Simulation summary

ωB97X-V gives the reactant complex of the gas-phase ligand exchange Mo(N(CH3)2)4 + AlCl3 → Mo(N(CH3)2)3Cl + Al(N(CH3)2)Cl2 (singlet) (remark: spin-contaminated) a Mo-N distance (bond that the reaction breaks) of 2.19 Å, a Mo-N Mayer bond order (bond that the reaction breaks) of 0.48, a Al-Cl distance (bond that the reaction breaks) of 2.17 Å, a Al-Cl Mayer bond order (bond that the reaction breaks) of 0.92, a Mo-Cl distance (bond that the reaction forms) of 2.98 Å and a Mo-Cl Mayer bond order (bond that the reaction forms) of 0.30. ωB97X-D3(BJ) gives the reactant complex of the gas-phase ligand exchange Mo((CH3)3CN)2(N(CH3)2)2 + BH3 → MoH((CH3)3CN)2(N(CH3)2) + BH2N(CH3)2 (singlet) a Mo-N distance (bond that the reaction breaks) of 2.16 Å, a Mo-N Mayer bond order (bond that the reaction breaks) of 0.38, a B-H distance (bond that the reaction breaks) of 1.24 Å, a B-H Mayer bond order (bond that the reaction breaks) of 0.82, a Mo-H distance (bond that the reaction forms) of 2.29 Å and a Mo-H Mayer bond order (bond that the reaction forms) of 0.14. ωB97X-D3(BJ) predicts that the gas-phase protolysis MoI4 + (CH3)2NNH2 → Mo(CH3N(CH3)NH)I3 + HI has a Mo-N distance (new bond in the first product) of 1.91 Å, a Mo-N Mayer bond order (new bond in the first product) of 1.40, a Hirshfeld charge on the Mo in the first product of 0.43 e, a H-I distance (new bond in the second product) of 1.61 Å and a H-I Mayer bond order (new bond in the second product) of 0.99. ωB97X-D3(BJ) predicts that gas-phase MoOF4 + (CH3)2NNH2 ⟶ MoO(CH3N(CH3)NH)F3 + HF has a Mo-N distance (new bond in the first product) of 1.97 Å, a Mo-N Mayer bond order (new bond in the first product) of 1.48, a Hirshfeld charge on the Mo in the first product of 0.95 e, a H-F distance (new bond in the second product) of 0.93 Å and a H-F Mayer bond order (new bond in the second product) of 0.97.